Simulation summary

| Compound | Functional | Remark | Thermochemical threshold E_th(0 K) [eV] |
|---|---|---|---|
| the gas-phase dissociative electron attachment e⁻ + Re(OH)3 → Re(OH)2 + OH⁻ | ωB97M-V//ωB97X-D3(BJ) | not checked against measurements; includes a large, rough spin-orbit shift; a ground state's spin is unsure | 2.27 |
| the gas-phase dissociative electron attachment e⁻ + SiI(OMe)2 → SiI(OMe) + OCH3⁻ | CCSD(T)//ωB97X-D3(BJ) | not checked against measurements | 1.42 |